With PBEsol, we obtain for LaDyCo4B2C2 in Amm2 (1 + 1 superlattice) (remark: not the ground state) an average distance from La to its 22 nearest neighbors of 3.093 Å.